First-principles data

At the r2SCAN0 level, rhombohedral RbPF6 (rubidium hexafluorophosphate) [No. 148] shows a net moment of 0.00 μB/atom. According to r2SCAN+U, monoclinic MnGaF5 [No. 15] has a net moment of 0.00 μB/atom. According to r²SCAN, stromeyerite (copper silver sulfide) has a net moment of 0.00 μB/atom. At the r²SCAN level, tetragonal Mn5N3 [No. 139] shows a net moment of 0.00 μB/atom. At the GGA-PBEsol level, SrRhP [P63/mmc] shows a net moment of 0.00 μB/atom. At the r2SCAN+rVV10 level, monoclinic CoMnO(PO4) [No. 15] shows a net moment of 0.00 μB/atom. According to r²SCAN, monoclinic K2Cr3S4 [No. 8] (remark: the magnetic order is undecided) has a net moment of 0.00 μB/atom. At the HSEsol level, BeB2S4 [I-42m] shows a net moment of 0.00 μB/atom.